{"compound": "V3CrAl2C2", "space_group": "#156", "method": "PET-OMat-S (machine-learned potential)", "elastic constant C44 [GPa]": 134.5, "Poisson's ratio (Voigt–Reuss–Hill average)": 0.195, "v_L (polycrystal) [km s⁻¹]": 8.158, "polycrystalline transverse sound velocity [km s⁻¹]": 5.023, "Debye temperature Θ_D from the average sound velocity [K]": 724.6}